Calculated properties

According to DFT-r2SCAN, Y<sub>10</sub>Ge<sub>3</sub>Bi<sub>3</sub> (P-62m, #189) has a mean Bader charge (Y) of 1.29 e, a mean Bader charge (Ge) of -2.28 e and a mean Bader charge (Bi) of -2.03 e.
At the DFT-r2SCAN level, HfInS<sub>2</sub> (R3m, #160) shows a mean Bader basin volume (In) of 30.8 Å³, a mean Bader basin volume (Hf) of 12.2 Å³ and a mean Bader basin volume (S) of 25.9 Å³.
At the r2SCAN+U level, V<sub>2</sub>Si<sub>2</sub>O<sub>7</sub> (P-1, #2) shows a nearest neighbours (Si–O) of 1.59 Å and a nearest neighbours (V–O) of 1.96 Å.
According to r2SCAN+rVV10 shifted to the HSE06 gap, Y<sub>2</sub>OBr<sub>3</sub> (C2/m, #12) has a refractive index at long wavelengths of 2.32, an electronic permittivity of 5.38, a refractive index at 589 nm of 2.17, a birefringence at long wavelengths of 0.173, a birefringence at 589 nm of 1.383 and an onset of direct absorption at 1 per μm of 1.55 eV.
According to DFT-r2SCAN, AgMg<sub>12</sub>Sc<sub>3</sub> (P4/mmm, #123) (remark: metallic, and in good metals electrons carry most of the heat) has a bulk over shear modulus of 1.97, a longitudinal sound speed of 5.57 km/s, a transverse sound speed of 3.07 km/s, a mean sound speed of 3.42 km/s, a Debye temperature of 362 K and a minimum lattice thermal conductivity of 0.83 W/(m K).
At the DFT-r2SCAN level, AuPt<sub>8</sub>Ni<sub>2</sub> (C2/m, #12) shows a field gradient Vzz (Ni) of 4.16 ×10²¹ V/m², a field gradient's asymmetry (Ni) of 0.48, a quadrupole coupling size (Ni) of 16.3 MHz and a highest NQR line (Ni) of 8.47 MHz.
According to r2SCAN+rVV10, K2TlSnCl5 (Cmc21) has a volume of 29.1 Å³/atom.
According to r2SCAN shifted to the HSE06 gap, LaTlK<sub>2</sub>O<sub>4</sub> (P2/m, #10) has a refractive index at 589 nm (perpendicular to the ab plane) of 2.01, a refractive index at 589 nm (along a) of 2.14 and a refractive index at 589 nm (along b) of 2.17.